crystal & symmetry & system & functional & remark & result \\
\hline
VRh$_5$ & No. 65 & (010)-oriented surface, 16.9 Å thin film & HSE & - & density of states within about 0.2 eV of the Fermi energy 0.645 states/eV per atom \\
Au$_2$Ag & No. 70 & magnesium replacing silver, 1/8 substitution & HSE & - & substitution energy -1.4 eV \\
Y8IrZn2 & C2/m & (110) surface, 9.6 Å film & vdW-DF & - & work function Φ 2.2 eV \\
BaPt$_2$Ga$_2$ & No. 139 & potassium replacing barium, 1/5 substitution & HSE & doubtful: it includes the strain energy of another functional's geometry & substitution energy 1.8 eV \\
Zr2Pd4ZnAl & P-3m1 & - & AM05 & - & density of states within about 0.4 eV of the Fermi energy 0.588 states/eV per atom \\
Au$_5$In$_3$ & No. 63 & neutral hydrogen interstitial, Au-rich limit, 32-atom supercell & HSE & doubtful: it includes the strain energy of another functional's geometry & energy of formation 0.7 eV \\
SrCu$_3$O$_4$ & No. 123 & neutral copper on the strontium site, supercell of 32 atoms & r²SCAN & doubtful: the cells may be in different spin or electronic states, so their differences needn't come from the stated change & density of states within about 0.4 eV of the Fermi energy 0.182 states/eV per atom; DOS spin polarization near E$_F$ 23.91 %; total spin magnetic moment of the cell 4.769 μB; highest spin magnetic moment among all atomic sites 0.624 μB \\
Sc9NbGe6 & P-6 & close pair & r²SCAN & doubtful: the average over energy may be far from the value at the Fermi level itself, and can even change the other way & density of states within about 0.4 eV of the Fermi energy 0.609 states/eV per atom \\
Ti$_2$Mo$_3$Si$_3$ & No. 72 & (100)-oriented surface, 9.6 Å thin film & r²SCAN & - & average distance from each atom to its closest neighbor 2.507 Å; film thickness (nucleus to nucleus) 8.879 Å; minimum interatomic distance 2.467 Å \\
Cs$_2$BaCd$_2$Te$_4$ & No. 12 & (010)-oriented surface, 9.4 Å thin film & GGA-PBEsol & - & CBM depth below vacuum 2.7 eV \\
Nb$_{12}$Al$_{13}$Co & No. 1 & dopant pair: middle & r²SCAN & - & density of states within about 0.4 eV of the Fermi energy 0.529 states/eV per atom \\
LaAuO & No. 129 & (101)-oriented surface, 14.1 Å thin film & MS-PBEl & - & CBM depth below vacuum 3.3 eV \\
Pd & Fm-3m & Sb substituting for Pd, 1 in 27 & PBEsol+DMFT & - & maximum long-time d-shell magnetic moment in the paramagnetic phase 0.139 μB; largest instantaneous d-shell moment m$_{inst}$ 0.736 μB \\
PdCo2NiGe2 & P3m1 & (11-20) surface, 6.0 Å film & HSE & - & net spin moment 0.6 μ_B/atom \\
δ-Al3Ni2 & P-3m1 & Cr substituting for Ni, 1 in 12 & r²SCAN & - & density of states within about 0.4 eV of the Fermi energy 0.288 states/eV per atom; DOS spin polarization near E$_F$ -1.51 %; total spin magnetic moment of the cell 3.587 μB; highest spin magnetic moment among all atomic sites 3.247 μB \\
α-Cs2CdI4 & P21/m & Au substituting for Cd, 1 in 4 & GGA-PBEsol & - & substitution energy 2.3 eV \\
Co2FeSi & Fm-3m & Zr substituting for Co, 1 in 16 & r²SCAN & - & substitution energy 2.3 eV \\
ordered Sr$_{0.5}$Ca$_{1.5}$Zn & No. 123 & (101)-oriented surface, 14.3 Å thin film & r²SCAN-L & doubtful: it includes the strain energy of another functional's geometry & surface formation energy 0.7 J/m² \\
GaI$_2$ & No. 8 & bromine replacing iodine (site 3 of 3), 1/16 substitution & HSE & - & calculated largest E$_g$ near the Fermi energy 3.111 eV; calculated energy gap between occupied and unoccupied states 3.111 eV \\
SnTaNbO6 & Cm & - & mBEEF & doubtful & harmonic mean of the directional hole effective masses 2.508 m_0 \\
Zr$_4$PdPt$_3$In$_8$ & No. 139 & - & HSE & doubtful: it includes the strain energy of another functional's geometry & heat of formation -0.5 eV per atom \\
Ti$_2$Co$_6$B & No. 225 & - & PBEsol+DMFT & - & maximum long-time d-shell magnetic moment in the paramagnetic phase 0.256 μB; largest instantaneous d-shell moment m$_{inst}$ 1.602 μB; quasi-particle mass in units of the bare band mass 1.566 \\
La6RhTe2 & P-62m & Br substituting for Te, 16.7% Br & HSE & - & density of states within about 0.4 eV of the Fermi energy 0.766 states/eV per atom \\
SnSi4Ge5 & R3m & - & GFN1-xTB (tight binding) & - & density of states within about 0.4 eV of the Fermi energy 0.088 states/eV per atom \\